GaN, Sc(Ga)-F(i) pair, charge 0, spin 1/2, about Cs symmetry, nucleus: Ga with 4 N at 1.95 to 1.96 Å, 2.7 Å from the atom with the most spin by DD-PBE0 on HSE06 geometries (remark: this charge is never the stable one; the isotropic part lacks core polarization) → isotropic hyperfine parameter a(⁶⁹Ga) -22.3 MHz, ⁶⁹Ga anisotropic hyperfine parameter b (A∥ = a + 2b) 0.71 MHz